Relaxed structures from a DFT study of S on Si's site at the 90° Shockley partial in Si (Fd-3m)

They can include metastable forms and reference structures, such as a clean host or a free molecule. Learned potentials proposed many of the starting structures, and made any amorphous part.

The defect in the dipole's cell (SSi575), relaxed in r2SCAN:
576
Lattice="18.8602 -18.9094 0.0129 21.0645 18.9094 -0.0214 0 0 15.3992" pbc="T T T"
Si 19.654 -16.15 0.022
Si 21.838 -15.345 0.021
Si 15.075 -13.005 0.016
Si 21.742 -12.988 0.015
Si 17.295 -12.204 0.016
Si 23.926 -12.156 0.013
Si 10.541 -9.889 0.009
Si 17.262 -9.84 0.012
Si 23.902 -9.814 0.009
Si 19.488 -9.052 0.011
Si 19.518 -6.692 0.011
Si 26.132 -6.689 0.001
Si 8.259 -5.887 0.009
Si 15.065 -5.905 0.005
Si 21.746 -5.9 0.009
Si 28.345 -5.919 0.023
Si 34.833 -3.655 0.001
Si 28.395 -3.571 0.029
Si 15.165 -3.537 0.004
Si 21.85 -3.542 0.009
Si 3.685 -2.756 0.021
Si 17.438 -2.761 0.005
Si 24.084 -2.749 0.003
Si 17.733 -0.41 0.013
Si 1.093 0.396 0.034
Si 19.97 0.396 -0.005
Si 20.242 2.746 0.006
Si 7.341 2.792 0.002
Si 13.739 2.894 0.017
Si 22.485 3.545 0.009
Si 36.289 3.545 0.027
Si 15.946 3.605 0.007
Si 29.33 5.842 0.012
Si 16.01 5.941 0.01
Si 22.604 5.903 0.004
Si 31.594 6.609 -0.006
Si 18.22 6.708 0.003
Si 24.847 6.683 0.007
Si 24.885 9.05 0.003
Si 11.642 9.066 -0.008
Si 18.246 9.054 0.006
Si 13.848 9.829 0.026
Si 20.454 9.847 -0.001
Si 27.119 9.837 0.015
Si 20.425 12.202 -0.002
Si 27.099 12.209 0.001
Si 16.03 12.925 -0.004
Si 22.632 12.995 -0.004
Si 22.543 15.353 -0.005
Si 18.126 16.12 -0.004
Si 3.357 -0.397 0.083
Si 7.633 0.428 0.071
Si 34.11 2.675 0.068
Si 13.829 12.162 0.06
Si 30.614 -2.84 0.157
Si 29.157 3.499 0.159
Si 13.346 0.611 0.263
Si 31.178 -0.602 0.694
Si 11.133 0.616 1.255
Si 33.373 -0.622 1.687
Si 11.72 -3.431 1.804
Si 10.575 2.868 1.759
Si 18.427 -12.987 1.94
Si 25.026 -12.956 1.924
Si 13.895 -12.264 1.937
Si 20.633 -12.195 1.937
Si 13.89 -9.871 1.928
Si 20.599 -9.839 1.933
Si 27.187 -9.814 1.908
Si 9.426 -9.054 1.938
Si 16.13 -9.068 1.939
Si 29.404 -9.089 1.927
Si 22.807 -9.038 1.935
Si 29.401 -6.769 1.934
Si 16.165 -6.691 1.941
Si 22.836 -6.688 1.933
Si 9.435 -6.647 1.926
Si 18.411 -5.91 1.938
Si 25.051 -5.904 1.926
Si 11.685 -5.832 1.867
Si 25.142 -3.552 1.927
Si 4.837 -3.532 1.95
Si 18.515 -3.547 1.941
Si 33.762 -2.913 1.938
Si 20.766 -2.753 1.932
Si 14.056 -2.706 1.908
Si 21.036 -0.402 1.916
Si 27.61 -0.425 1.885
Si 23.303 0.392 1.869
Si 37.736 0.398 1.93
Si 23.577 2.742 1.932
Si 4.082 2.763 1.936
Si 16.956 2.754 1.937
Si 32.729 3.375 1.92
Si 19.18 3.545 1.935
Si 25.86 3.495 1.93
Si 6.231 3.611 1.906
Si 12.707 3.731 1.921
Si 32.72 5.788 1.918
Si 19.289 5.899 1.93
Si 25.973 5.87 1.919
Si 12.731 6.039 1.931
Si 14.944 6.741 1.935
Si 21.512 6.698 1.928
Si 8.342 6.772 1.863
Si 28.255 9.038 1.94
Si 14.95 9.069 1.947
Si 21.551 9.057 1.927
Si 17.152 9.842 1.932
Si 23.775 9.848 1.926
Si 17.123 12.182 1.935
Si 23.755 12.212 1.924
Si 19.314 12.983 1.926
Si 25.978 13.012 1.926
Si 19.224 15.332 1.924
Si 21.407 16.14 1.92
Si 21.102 18.499 1.935
Si 16.363 -16.151 1.964
Si 18.552 -15.342 1.955
Si 31.594 -6.006 2.022
Si 27.36 -2.781 1.957
Si 7.061 -2.707 1.956
Si 14.526 -0.376 2.009
Si 4.487 0.416 2.002
Si 16.743 0.399 1.961
Si 30.358 2.653 2.005
Si 28.234 6.639 1.956
Si 31.58 -3.681 2.094
Si 6.798 -0.339 2.107
Si 29.807 0.346 2.321
Si 11.233 -0.345 3.461
Si 34.27 0.334 3.694
Si 9.47 3.686 3.695
Si 26.09 -9.064 3.84
Si 12.774 -9.039 3.845
Si 12.791 -6.638 3.823
Si 24.076 -2.756 3.849
Si 10.66 -2.653 3.752
Si 24.291 -0.402 3.824
Si 36.58 -0.421 3.794
Si 26.51 0.373 3.777
Si 33.983 2.7 3.827
Si 13.676 2.782 3.827
Si 36.212 3.527 3.837
Si 22.618 5.905 3.848
Si 9.449 6.011 3.765
Si 24.865 6.686 3.842
Si 24.904 9.062 3.845
Si 27.143 12.257 3.847
Si 22.621 12.986 3.847
Si 22.526 15.342 3.844
Si 18.115 16.142 3.843
Si 19.664 -16.145 3.879
Si 21.846 -15.339 3.876
Si 15.065 -13.016 3.859
Si 21.738 -12.989 3.863
Si 17.289 -12.216 3.862
Si 23.929 -12.19 3.858
Si 10.545 -9.879 3.859
Si 17.262 -9.851 3.859
Si 23.892 -9.847 3.856
Si 19.487 -9.061 3.858
Si 19.521 -6.701 3.857
Si 26.095 -6.736 3.851
Si 28.309 -6.033 3.856
Si 15.052 -5.875 3.863
Si 21.745 -5.904 3.856
Si 8.323 -5.809 3.861
Si 28.334 -3.725 3.865
Si 34.826 -3.619 3.89
Si 15.126 -3.497 3.87
Si 21.849 -3.549 3.852
Si 8.313 -3.393 3.852
Si 3.659 -2.761 3.864
Si 17.418 -2.746 3.867
Si 3.345 -0.402 3.873
Si 17.717 -0.396 3.923
Si 1.117 0.406 3.853
Si 13.428 0.423 3.901
Si 19.987 0.394 3.875
Si 20.25 2.747 3.861
Si 26.973 2.702 3.868
Si 7.299 2.894 3.857
Si 22.493 3.542 3.855
Si 15.889 3.554 3.855
Si 29.348 5.819 3.903
Si 15.985 5.906 3.859
Si 31.604 6.625 3.851
Si 18.2 6.686 3.852
Si 11.64 6.777 3.853
Si 18.234 9.035 3.852
Si 11.636 9.098 3.86
Si 13.854 9.821 3.879
Si 20.441 9.838 3.851
Si 27.143 9.867 3.855
Si 13.84 12.145 3.913
Si 20.415 12.193 3.851
Si 16.023 12.95 3.867
Si 30.468 -2.861 4.029
Si 29.317 3.421 3.968
Si 7.708 0.604 4.123
Si 29.909 -0.609 4.535
Si 9.91 0.608 5.124
Si 27.693 -0.607 5.527
Si 10.444 2.853 5.628
Si 11.71 -3.439 5.738
Si 33.418 -0.431 5.723
Si 37.707 0.394 5.711
Si 8.357 6.754 5.715
Si 21.113 18.51 5.746
Si 16.3 -16.158 5.79
Si 18.51 -15.357 5.794
Si 18.414 -12.998 5.791
Si 25.025 -12.94 5.797
Si 13.939 -12.212 5.783
Si 20.623 -12.207 5.789
Si 20.588 -9.851 5.787
Si 13.913 -9.836 5.77
Si 27.195 -9.823 5.761
Si 9.427 -9.054 5.787
Si 16.149 -9.051 5.782
Si 22.796 -9.057 5.781
Si 29.399 -9.059 5.796
Si 9.433 -6.652 5.784
Si 16.18 -6.684 5.778
Si 22.818 -6.711 5.783
Si 29.397 -6.736 5.805
Si 31.601 -5.993 5.848
Si 18.425 -5.907 5.781
Si 25.028 -5.939 5.777
Si 11.68 -5.837 5.762
Si 25.091 -3.603 5.78
Si 4.821 -3.543 5.778
Si 18.531 -3.548 5.78
Si 27.301 -2.89 5.771
Si 20.782 -2.752 5.78
Si 33.708 -2.794 5.789
Si 7.033 -2.71 5.77
Si 14.016 -2.699 5.818
Si 21.061 -0.402 5.791
Si 4.329 0.41 5.823
Si 16.581 0.404 5.846
Si 23.3 0.404 5.773
Si 16.934 2.748 5.784
Si 4.093 2.774 5.784
Si 23.587 2.754 5.778
Si 19.163 3.538 5.775
Si 25.865 3.528 5.776
Si 32.855 3.503 5.789
Si 6.245 3.634 5.802
Si 12.655 3.586 5.755
Si 12.699 5.932 5.763
Si 19.285 5.896 5.775
Si 25.965 5.894 5.775
Si 32.781 5.875 5.774
Si 14.91 6.698 5.785
Si 21.511 6.691 5.77
Si 28.223 6.664 5.801
Si 14.933 9.038 5.801
Si 21.549 9.05 5.771
Si 28.253 9.051 5.781
Si 17.142 9.813 5.777
Si 23.773 9.838 5.768
Si 17.123 12.154 5.776
Si 23.751 12.202 5.766
Si 19.307 12.986 5.773
Si 25.968 13.006 5.765
Si 19.221 15.343 5.77
Si 21.408 16.147 5.769
Si 31.579 -3.669 5.904
Si 6.535 -0.375 5.883
Si 14.26 -0.337 5.947
Si 30.627 2.683 5.886
Si 31.233 0.377 6.182
Si 9.817 -0.374 7.309
Si 26.775 0.337 7.545
Si 10.411 -2.684 7.596
Si 24.451 -0.407 7.642
Si 34.524 0.37 7.609
Si 9.466 3.679 7.588
Si 9.441 6.002 7.642
Si 19.656 -16.148 7.713
Si 21.841 -15.345 7.716
Si 15.071 -13.001 7.715
Si 21.741 -12.988 7.714
Si 17.293 -12.204 7.717
Si 23.925 -12.157 7.713
Si 10.546 -9.871 7.715
Si 17.261 -9.839 7.713
Si 23.9 -9.815 7.709
Si 12.783 -9.059 7.697
Si 19.487 -9.052 7.712
Si 26.107 -9.032 7.687
Si 12.813 -6.672 7.674
Si 19.519 -6.692 7.712
Si 26.129 -6.692 7.702
Si 8.26 -5.887 7.708
Si 15.069 -5.9 7.705
Si 21.748 -5.9 7.709
Si 28.342 -5.923 7.726
Si 28.388 -3.577 7.735
Si 34.813 -3.638 7.686
Si 8.189 -3.513 7.698
Si 15.167 -3.534 7.704
Si 21.853 -3.541 7.71
Si 3.685 -2.754 7.719
Si 17.44 -2.759 7.704
Si 24.088 -2.75 7.703
Si 17.733 -0.409 7.712
Si 36.734 -0.414 7.666
Si 1.096 0.398 7.729
Si 19.971 0.395 7.694
Si 20.235 2.746 7.697
Si 27.012 2.699 7.668
Si 34.009 2.702 7.725
Si 7.344 2.792 7.703
Si 13.736 2.894 7.718
Si 29.326 3.434 7.748
Si 22.476 3.547 7.689
Si 36.225 3.543 7.709
Si 15.942 3.606 7.708
Si 29.353 5.832 7.717
Si 16.008 5.941 7.709
Si 22.603 5.905 7.697
Si 31.605 6.637 7.698
Si 11.644 6.745 7.684
Si 18.219 6.708 7.701
Si 24.847 6.685 7.696
Si 11.642 9.068 7.693
Si 18.246 9.053 7.703
Si 24.885 9.052 7.696
Si 13.846 9.831 7.727
Si 20.452 9.849 7.697
Si 27.115 9.85 7.695
Si 20.424 12.203 7.695
Si 27.098 12.219 7.691
Si 16.023 12.938 7.69
Si 22.632 12.996 7.693
Si 22.544 15.354 7.691
Si 18.109 16.131 7.692
Si 3.358 -0.395 7.78
Si 7.635 0.429 7.771
Si 13.826 12.164 7.761
Si 30.601 -2.839 7.867
Si 13.346 0.611 7.963
Si 31.139 -0.593 8.377
Si 11.134 0.616 8.956
Si 33.351 -0.616 9.365
Si 11.72 -3.429 9.506
Si 10.575 2.868 9.461
Si 16.357 -16.151 9.628
Si 18.548 -15.343 9.637
Si 18.427 -12.988 9.638
Si 25.026 -12.955 9.623
Si 13.895 -12.262 9.639
Si 20.633 -12.195 9.637
Si 13.89 -9.869 9.63
Si 20.599 -9.839 9.634
Si 27.187 -9.813 9.608
Si 16.13 -9.067 9.64
Si 29.404 -9.088 9.628
Si 9.427 -9.048 9.641
Si 22.807 -9.038 9.635
Si 29.401 -6.767 9.637
Si 16.165 -6.691 9.641
Si 22.836 -6.688 9.634
Si 9.435 -6.643 9.63
Si 18.412 -5.91 9.638
Si 25.052 -5.902 9.628
Si 11.686 -5.83 9.569
Si 25.143 -3.55 9.631
Si 4.837 -3.532 9.647
Si 18.516 -3.546 9.64
Si 33.755 -2.906 9.631
Si 20.767 -2.753 9.631
Si 14.056 -2.705 9.608
Si 21.04 -0.402 9.613
Si 27.617 -0.419 9.591
Si 23.309 0.392 9.563
Si 37.732 0.398 9.61
Si 23.571 2.745 9.598
Si 4.082 2.763 9.633
Si 16.956 2.754 9.636
Si 32.724 3.382 9.65
Si 19.18 3.545 9.63
Si 25.848 3.504 9.582
Si 6.232 3.611 9.605
Si 12.707 3.731 9.623
Si 32.718 5.794 9.622
Si 19.289 5.899 9.627
Si 25.968 5.88 9.61
Si 12.731 6.039 9.631
Si 14.945 6.74 9.635
Si 21.512 6.698 9.624
Si 28.219 6.677 9.625
Si 8.343 6.773 9.563
Si 14.951 9.068 9.646
Si 21.551 9.057 9.624
Si 28.248 9.063 9.614
Si 17.153 9.842 9.627
Si 23.775 9.849 9.621
Si 17.123 12.182 9.623
Si 23.755 12.213 9.621
Si 19.313 12.984 9.621
Si 25.978 13.013 9.622
Si 19.223 15.333 9.611
Si 21.406 16.141 9.614
Si 21.099 18.499 9.623
Si 31.593 -6.002 9.725
Si 27.361 -2.776 9.662
Si 7.061 -2.707 9.655
Si 14.526 -0.376 9.709
Si 4.488 0.416 9.701
Si 16.743 0.399 9.66
Si 31.575 -3.676 9.8
Si 6.799 -0.339 9.806
Si 30.353 2.67 9.755
Si 29.81 0.36 10.042
Si 11.232 -0.344 11.162
Si 34.296 0.309 11.369
Si 9.468 3.686 11.395
Si 26.093 -9.059 11.54
Si 12.768 -9.046 11.547
Si 12.789 -6.643 11.525
Si 24.074 -2.753 11.549
Si 10.66 -2.652 11.453
Si 24.292 -0.398 11.525
Si 36.6 -0.43 11.48
Si 1.114 0.405 11.546
Si 26.511 0.38 11.478
Si 26.887 2.726 11.542
Si 34.062 2.674 11.492
Si 13.68 2.782 11.528
Si 22.499 3.542 11.539
Si 36.262 3.526 11.521
Si 29.108 3.567 11.51
Si 22.615 5.906 11.544
Si 9.449 6.011 11.465
Si 24.86 6.69 11.537
Si 18.236 9.035 11.549
Si 24.902 9.065 11.541
Si 20.443 9.836 11.55
Si 27.141 9.869 11.547
Si 20.416 12.191 11.546
Si 27.142 12.258 11.544
Si 22.622 12.985 11.545
Si 22.526 15.341 11.54
Si 18.127 16.133 11.537
Si 19.661 -16.146 11.567
Si 21.843 -15.339 11.57
Si 15.068 -13.022 11.556
Si 21.738 -12.988 11.562
Si 17.29 -12.216 11.562
Si 23.93 -12.188 11.558
Si 10.54 -9.89 11.566
Si 17.262 -9.853 11.559
Si 23.894 -9.844 11.556
Si 19.487 -9.061 11.559
Si 19.521 -6.701 11.557
Si 26.099 -6.729 11.553
Si 28.315 -6.021 11.558
Si 15.05 -5.878 11.564
Si 21.745 -5.903 11.557
Si 8.322 -5.807 11.562
Si 28.342 -3.71 11.571
Si 34.839 -3.632 11.571
Si 15.125 -3.499 11.57
Si 21.848 -3.548 11.553
Si 8.312 -3.392 11.553
Si 3.66 -2.765 11.563
Si 17.417 -2.747 11.566
Si 3.344 -0.405 11.57
Si 17.717 -0.396 11.621
Si 13.428 0.423 11.601
Si 19.987 0.394 11.571
Si 20.254 2.747 11.553
Si 7.296 2.894 11.557
Si 15.894 3.554 11.556
Si 15.987 5.906 11.558
Si 29.302 5.894 11.577
Si 31.589 6.607 11.552
Si 18.202 6.686 11.551
Si 11.64 6.777 11.553
Si 11.637 9.097 11.56
Si 13.855 9.819 11.578
Si 13.843 12.141 11.611
Si 16.028 12.941 11.558
Si 30.477 -2.838 11.739
Si 7.707 0.604 11.823
Si 29.93 -0.573 12.26
Si 9.909 0.608 12.824
Si 27.703 -0.581 13.237
Si 10.444 2.853 13.327
Si 11.709 -3.44 13.438
Si 33.53 -0.495 13.42
Si 37.716 0.387 13.408
Si 8.357 6.753 13.414
Si 21.119 18.507 13.444
Si 16.325 -16.163 13.488
Si 18.526 -15.358 13.493
Si 18.418 -12.999 13.49
Si 25.025 -12.941 13.496
Si 13.914 -12.258 13.482
Si 20.626 -12.206 13.489
Si 13.897 -9.868 13.469
Si 20.59 -9.85 13.486
Si 27.195 -9.822 13.46
Si 9.422 -9.057 13.487
Si 16.137 -9.069 13.481
Si 22.798 -9.054 13.48
Si 29.4 -9.059 13.495
Si 9.432 -6.653 13.484
Si 16.172 -6.697 13.478
Si 22.82 -6.707 13.482
Si 29.401 -6.736 13.504
Si 31.606 -5.996 13.544
Si 18.418 -5.914 13.481
Si 25.031 -5.931 13.477
Si 11.678 -5.839 13.462
Si 18.526 -3.554 13.479
Si 25.095 -3.594 13.48
Si 4.821 -3.549 13.48
Si 27.305 -2.87 13.472
Si 20.777 -2.754 13.479
Si 33.744 -2.845 13.488
Si 7.031 -2.71 13.47
Si 14.015 -2.7 13.518
Si 21.056 -0.404 13.49
Si 4.324 0.409 13.522
Si 16.583 0.405 13.545
Si 23.293 0.405 13.472
Si 16.943 2.748 13.484
Si 4.086 2.774 13.483
Si 23.566 2.757 13.479
Si 33.05 3.4 13.499
Si 19.176 3.538 13.475
Si 25.827 3.54 13.476
Si 6.24 3.633 13.501
Si 12.655 3.585 13.454
Si 32.746 5.791 13.473
Si 12.7 5.931 13.462
Si 19.287 5.896 13.476
Si 25.95 5.904 13.475
Si 14.912 6.697 13.484
Si 21.513 6.688 13.471
Si 28.202 6.685 13.502
Si 14.935 9.037 13.5
Si 21.551 9.048 13.472
Si 28.243 9.063 13.485
Si 17.145 9.811 13.476
Si 23.775 9.836 13.47
Si 17.126 12.151 13.473
Si 23.75 12.2 13.467
Si 19.311 12.98 13.471
Si 25.97 12.997 13.468
Si 19.229 15.335 13.467
Si 21.414 16.144 13.467
Si 31.594 -3.671 13.599
Si 6.531 -0.375 13.583
Si 14.261 -0.337 13.647
S 31.071 2.448 13.604
Si 31.383 0.281 13.891
Si 9.816 -0.375 15.008
Si 26.756 0.341 15.248
Si 10.409 -2.684 15.295
Si 24.438 -0.406 15.344
Si 34.57 0.339 15.33
Si 9.464 3.678 15.286
Si 9.44 6.002 15.341
Si 12.776 -9.07 15.394
Si 26.109 -9.03 15.386
Si 12.81 -6.68 15.372
Si 8.187 -3.513 15.397
Si 36.772 -0.427 15.377
Si 26.939 2.704 15.38
Si 11.644 6.744 15.382
